Computed values

| Formula | Symmetry | Case | Theory | Remark | Result |
|---|---|---|---|---|---|
| ordered Zr₀.₅Ti₀.₅Ni₃ | #65 | - | SOGGA | - | density of states within about 0.2 eV of the Fermi energy 0.774 states/eV per atom |
| GeSi₈C | #160 | - | HSE06 | - | density of states within about 0.2 eV of the Fermi energy 0.022 states/eV per atom |
| Ag₂CoSiO₄ | #121 | - | PBEsol | - | density of states within about 0.2 eV of the Fermi energy 0.202 states/eV per atom; spin polarization P close to the Fermi level -85.71 %; maximum atom-resolved spin moment 2.453 μB |
| Au₃Sn₂In | #187 | - | LDA | - | density of states within about 0.2 eV of the Fermi energy 0.337 states/eV per atom |
| TiRuSi₂ | #31 | - | LDA | - | density of states within about 0.2 eV of the Fermi energy 0.622 states/eV per atom |
| SbCu | #194 | - | HSE06 | - | density of states within about 0.2 eV of the Fermi energy 0.314 states/eV per atom; Fermi-surface average of vF 8.875 10⁵ m/s |
| Y2SbSe | R-3m | - | r2SCAN | - | density of states within about 0.2 eV of the Fermi energy 0.367 states/eV per atom; Fermi-surface average of vF 6.714 10⁵ m/s; polycrystalline shear modulus in the Voigt-Reuss-Hill approximation 43.75 GPa; E_Hill 108.9 GPa; C11 125.1 GPa; C12 35.78 GPa |
| HfSeTe | P3m1 | +3.6% uniaxial strain along [11-20], other dimensions held | HSE06+D3(BJ) | - | density of states within about 0.2 eV of the Fermi energy 0.129 states/eV per atom; strain energy 9.961 meV/atom; applied uniaxial stress (σ > 0 for tension) 3.498 GPa |
| Y₃SiC | #221 | - | PBEsol | - | density of states within about 0.2 eV of the Fermi energy 0.409 states/eV per atom; polycrystalline shear modulus in the Voigt-Reuss-Hill approximation 68.58 GPa; E_Hill 164.6 GPa; C11 212.6 GPa; C12 30.93 GPa; C44 56.74 GPa |
| Zr2Nb2CB3 | Cmmm | - | HSEsol | - | density of states within about 0.2 eV of the Fermi energy 0.217 states/eV per atom |
| Ti2SSeTe2 | P3m1 | - | OFR2 | - | density of states within about 0.2 eV of the Fermi energy 0.417 states/eV per atom |
| cubic titanium trialuminide | - | - | LAK | - | density of states within about 0.2 eV of the Fermi energy 0.544 states/eV per atom; Fermi-surface average of vF 5.504 10⁵ m/s |
| HfZrIn | P4/nmm | -3.6% biaxial strain in the (110) plane, other dimensions held | LDA | - | density of states within about 0.2 eV of the Fermi energy 0.886 states/eV per atom |
| EuPtAgGe₂ | #119 | - | PBEsol+SOC | not the ground state | density of states within about 0.2 eV of the Fermi energy 1.344 states/eV per atom; maximum atom-resolved spin moment 6.426 μB; maximum absolute site-resolved orbital moment m_orb 0.474 μB |
| WPd4 | I4/m | on the lattice of WNi4 | LDA | - | density of states within about 0.2 eV of the Fermi energy 0.529 states/eV per atom |
| Ba₂Sr₂Zn | #123 | - | LDA | - | density of states within about 0.2 eV of the Fermi energy 1.270 states/eV per atom |
| TaGe | #225 | - | PBEsol | - | density of states within about 0.2 eV of the Fermi energy 0.612 states/eV per atom; Fermi-surface average of vF 5.992 10⁵ m/s |
| VRhSb | F-43m | at 5 GPa | SCAN | - | density of states within about 0.2 eV of the Fermi energy 0.633 states/eV per atom; Fermi-surface average of vF 2.158 10⁵ m/s; spin polarization P close to the Fermi level 100 %; maximum atom-resolved spin moment 1.156 μB |
| SrIrRhB2 | I-4m2 | - | r2SCAN | - | density of states within about 0.2 eV of the Fermi energy 0.121 states/eV per atom |
| MoCoAl2 | P4/mmm | - | HSE06 | not the ground state; doubtful | density of states within about 0.2 eV of the Fermi energy 0.551 states/eV per atom; Fermi-surface average of vF 4.053 10⁵ m/s; C11 271.2 GPa; C12 158.0 GPa; C13 139.3 GPa; C33 284.2 GPa |
| AuSi | Pnma | on the lattice of AuAl | r2SCAN | - | density of states within about 0.2 eV of the Fermi energy 0.348 states/eV per atom |
| SrAs₃ (strontium triarsenide) | #12 | same cell size and shape as BaAs₃ | r²SCAN+rVV10+SOC | - | density of states within about 0.2 eV of the Fermi energy 0.048 states/eV per atom |
| SnTe₂ (tin ditelluride) | #166 | same cell size and shape as ZrTe₂ | SCAN+rVV10 | - | density of states within about 0.2 eV of the Fermi energy 0.483 states/eV per atom |
| Nb₂Ti₂CN₂ | #44 | same cell size and shape as Nb₂Mo₂CN₂ | optB86b-vdW | - | density of states within about 0.2 eV of the Fermi energy 0.489 states/eV per atom |
| VRuCoSi₃ | #160 | at a pressure of 6 GPa | WC | - | density of states within about 0.2 eV of the Fermi energy 0.663 states/eV per atom |
| AuCoP | #216 | - | rev-vdW-DF2 | - | density of states within about 0.2 eV of the Fermi energy 0.648 states/eV per atom; Fermi-surface average of vF 4.235 10⁵ m/s; spin polarization P close to the Fermi level -9.73 %; maximum atom-resolved spin moment 1.082 μB |
| orthorhombic tungsten phosphide | - | +1.5% isotropic strain within the (001) plane | PBEsol | - | density of states within about 0.2 eV of the Fermi energy 0.405 states/eV per atom; strain energy 6.460 meV/atom; average in-plane stress (σxx + σyy)/2 (tensile > 0) 4.679 GPa |
| ordered In₀.₅Al₀.₅Bi | #59 | same cell size and shape as InAlSb₂ | r2SCAN | - | density of states within about 0.2 eV of the Fermi energy 0.375 states/eV per atom |
| TiV₂Ru | #71 | - | SOGGA | - | density of states within about 0.2 eV of the Fermi energy 0.647 states/eV per atom; Fermi-surface average of vF 4.410 10⁵ m/s |
| TaNiAl | P-6m2 | - | LDA | - | density of states within about 0.2 eV of the Fermi energy 0.770 states/eV per atom; Fermi-surface average of vF 2.322 10⁵ m/s |
| MgZrZn₂ | #225 | - | HSE06 | - | density of states within about 0.2 eV of the Fermi energy 0.275 states/eV per atom; Fermi-surface average of vF 6.308 10⁵ m/s |
| HfRu₂Si₂ | #139 | - | r²SCAN+rVV10 | - | density of states within about 0.2 eV of the Fermi energy 0.301 states/eV per atom |